First-principles data

a-GaZnO (Ga:Zn = 1:1), Zn atom (bonded to 4 O at 1.91 to 1.98 Å), defect-free quenched configuration #8 by r²SCAN with semicore states (remark: such values missed their lab check; a learned potential made the glass) -> quadrupole coupling C_Q of ⁶⁷Zn 13.4 MHz
In-Ga-Zn oxide (amorphous, 2:1:2 metal atomic ratio), Zn atom (bonded to 4 O; 2.83 Å from the defect) at an O vacancy holding one H (charge +1; as H on metal; the missing O was bonded to 2 In and 1 Zn; nearest metals In at 2.1 Å, Zn at 2.5 Å, Zn at 2.6 Å, In at 2.7 Å and Zn at 3.2 Å) by HSE06 on r²SCAN geometries (remark: such values missed their lab check; a learned potential made the glass) -> quadrupole coupling C_Q of ⁶⁷Zn -24.4 MHz
amorphous In-Ga-Zn oxide (In:Ga:Zn = 5:1:3), Zn atom (bonded to 5 O; 2.30 Å from the defect) at interstitial H (charge -1; as a hydroxyl; nearest metals Zn at 2.3 Å, In at 2.6 Å, Ga at 2.8 Å, In at 2.9 Å and Zn at 3.0 Å) by r²SCAN (remark: such values missed their lab check; a learned potential made the glass; it may ionize in a larger cell; metals trap two of the electrons, and in HSE06 such forms are almost never as stable as charge +1) -> quadrupole coupling C_Q of ⁶⁷Zn -11.5 MHz, field-gradient asymmetry η 0.17
In-Ga-Zn oxide (amorphous, 1:1:2 metal atomic ratio), Zn atom (bonded to 4 O; 3.79 Å from the defect) at an O vacancy (charge +2; the missing O was bonded to 4 Zn; nearest metals Zn at 2.2 Å, Zn at 2.5 Å, Zn at 2.6 Å, Ga at 3.3 Å and Ga at 3.6 Å) by HSE06 on r²SCAN geometries (remark: such values missed their lab check; a learned potential made the glass) -> quadrupole coupling C_Q of ⁶⁷Zn 22.1 MHz
a-InZnO (In:Zn = 1:2), Zn atom (bonded to 4 O and 1 H; to 4 O without the defect; 1.87 Å from the defect) at an O vacancy holding one H (charge +1; as H on metal; the missing O was bonded to 3 In and 2 Zn; nearest metals Zn at 1.9 Å, In at 2.1 Å, In at 2.5 Å, In at 2.7 Å and Zn at 2.7 Å) by LAK on r²SCAN geometries (remark: such values missed their lab check; a learned potential made the glass) -> quadrupole coupling C_Q of ⁶⁷Zn -28.8 MHz
a-InZnO (In:Zn = 1:1), Zn atom (bonded to 4 O; 2.94 Å from the defect) at an O vacancy (charge +2; the missing O was bonded to 2 In and 2 Zn; nearest metals Zn at 2.4 Å, In at 2.5 Å, Zn at 2.7 Å, In at 2.8 Å and Zn at 2.9 Å) by r²SCAN (remark: such values missed their lab check; a learned potential made the glass; the sign means little, as η is near 1) -> quadrupole coupling C_Q of ⁶⁷Zn -22.0 MHz, field-gradient asymmetry η 0.96
In-Ga-Zn oxide (amorphous, 5:1:6 metal atomic ratio), Zn atom (bonded to 3 O; to 4 O without the defect; 1.78 Å from the defect) at an O vacancy holding one H (charge -1; as H on metal; the missing O was bonded to 2 In and 2 Zn; nearest metals Zn at 1.8 Å, In at 1.9 Å, In at 1.9 Å, Zn at 2.5 Å and Zn at 3.1 Å) by LAK on r²SCAN geometries (remark: such values missed their lab check; a learned potential made the glass; the structure isn't a minimum in HSE06; metals trap two of the electrons, and in HSE06 such forms are almost never as stable as charge +1) -> quadrupole coupling C_Q of ⁶⁷Zn -9.7 MHz
a-InZnO (In:Zn = 1:3), Zn atom (with a share of the trapped electrons; neighbours O at 1.92, 1.99 and 2.13 Å; nearest metal Zn at 2.39 Å; 1.83 Å from the defect) at an O vacancy with one H 3.9 Å away (charge -1; as H on metal; the missing O was bonded to 1 In and 3 Zn; the metals nearest to the vacant site are Zn at 1.5 Å, Zn at 1.7 Å, Zn at 1.8 Å, Zn at 2.6 Å and Zn at 2.9 Å) by r²SCAN (remark: such values missed their lab check; a learned potential made the glass; metals trap two of the electrons, and in HSE06 such forms are almost never as stable as charge +1) -> quadrupole coupling C_Q of ⁶⁷Zn 24.8 MHz, field-gradient asymmetry η 0.67
a-GaZnO (Ga:Zn = 1:5), Zn atom (bonded to 4 O; 3.77 Å from the defect) at an O vacancy holding two H (charge +2; as one H on metal and a hydroxyl; the missing O was bonded to 4 Zn; nearest metals Zn at 1.9 Å, Zn at 1.9 Å, Zn at 2.3 Å, Zn at 2.9 Å and Zn at 3.1 Å) by LAK on r²SCAN geometries (remark: such values missed their lab check; a learned potential made the glass; the sign means little, as η is near 1) -> quadrupole coupling C_Q of ⁶⁷Zn 18.5 MHz
low-density a-InGaZnO4 model with ρ = 5.24 g·cm⁻³, Zn atom (with a share of the trapped electrons; neighbours O at 2.01, 2.02 and 2.03 Å; nearest metal Zn at 2.56 Å; 1.86 Å from the defect) at an O vacancy with one H 3.7 Å away (charge -1; as H on metal; the missing O was bonded to 1 In and 2 Zn; the metals nearest to the vacant site are In at 1.7 Å, Zn at 1.8 Å, Zn at 1.9 Å, Zn at 2.5 Å and Zn at 3.2 Å) by LAK on r²SCAN geometries (remark: such values missed their lab check; a learned potential made the glass; metals trap two of the electrons, and in HSE06 such forms are almost never as stable as charge +1) -> quadrupole coupling C_Q of ⁶⁷Zn -10.5 MHz, field-gradient asymmetry η 0.83
In-Ga-Zn oxide (amorphous, 2:1:3 metal atomic ratio), Zn atom (bonded to 4 O; 2.46 Å from the defect) at an O vacancy holding two H (charge +2; as one H on metal and a hydroxyl; the missing O was bonded to 3 In and 1 Zn; nearest metals In at 2.1 Å, In at 2.1 Å, Zn at 2.5 Å, In at 2.6 Å and Zn at 3.2 Å) by r²SCAN (remark: such values missed their lab check; a learned potential made the glass; the sign means little, as η is near 1) -> quadrupole coupling C_Q of ⁶⁷Zn 18.7 MHz, field-gradient asymmetry η 0.93
a-InZnO (In:Zn = 1:5), Zn atom (bonded to 4 O; 2.76 Å from the defect) at interstitial H (charge -1; as a hydroxyl; nearest metals Zn at 2.4 Å, Zn at 2.5 Å, Zn at 2.7 Å, Zn at 2.8 Å and In at 2.8 Å) by LAK on r²SCAN geometries (remark: such values missed their lab check; a learned potential made the glass; it may ionize in a larger cell; metals trap two of the electrons, and in HSE06 such forms are almost never as stable as charge +1; includes a lasting rearrangement of the glass) -> quadrupole coupling C_Q of ⁶⁷Zn -26.2 MHz
a-GaZnO (Ga:Zn = 2:1), Zn atom (bonded to 4 O; 2.70 Å from the defect) at an O vacancy holding two H (charge +2; as one H on metal and a hydroxyl; the missing O was bonded to 2 Ga and 1 Zn; nearest metals Zn at 1.7 Å, Ga at 1.8 Å, Ga at 3.1 Å, Ga at 3.3 Å and Ga at 3.3 Å) by r²SCAN (remark: such values missed their lab check; a learned potential made the glass; includes a lasting rearrangement of the glass; the sign means little, as η is near 1) -> quadrupole coupling C_Q of ⁶⁷Zn 27.4 MHz, field-gradient asymmetry η 0.96
a-GaZnO (Ga:Zn = 5:1), Zn atom (with a share of the trapped electrons; neighbours O at 2.00, 2.04 and 2.13 Å; nearest metal Ga at 2.60 Å; 1.6 Å from the defect) at an O vacancy (charge 0; the missing O was bonded to 1 Ga and 2 Zn; nearest metals Ga at 1.5 Å, Zn at 1.6 Å, Zn at 2.5 Å, Ga at 3.2 Å and Ga at 3.5 Å) by HSE06 on r²SCAN geometries (remark: such values missed their lab check; a learned potential made the glass) -> quadrupole coupling C_Q of ⁶⁷Zn -13.7 MHz, field-gradient asymmetry η 0.78
a-GaZnO (Ga:Zn = 1:2), Zn atom (neighbours O at 1.92, 2.01 and 2.02 Å; H at 1.60 Å; nearest metal Zn at 2.80 Å; 1.6 Å from the defect) at interstitial H (charge -1; as H on metal; nearest metals Zn at 1.6 Å, Zn at 1.7 Å, Ga at 2.7 Å, Zn at 3.0 Å and Ga at 3.5 Å) by HSE06 on r²SCAN geometries (remark: such values missed their lab check; a learned potential made the glass; usually not the lowest form at this charge; includes a lasting rearrangement of the glass) -> quadrupole coupling C_Q of ⁶⁷Zn -18.5 MHz, field-gradient asymmetry η 0.28
In-Ga-Zn oxide (amorphous, 4:1:1 metal atomic ratio), Zn atom (bonded to 4 O; 3.82 Å from the defect) at an O vacancy holding two H (charge +2; as one H on metal and a hydroxyl; the missing O was bonded to 3 In and 1 Zn; nearest metals In at 2.1 Å, In at 2.3 Å, Zn at 2.3 Å, In at 2.6 Å and Ga at 3.3 Å) by HSE06 on r²SCAN geometries (remark: such values missed their lab check; a learned potential made the glass) -> quadrupole coupling C_Q of ⁶⁷Zn -30.2 MHz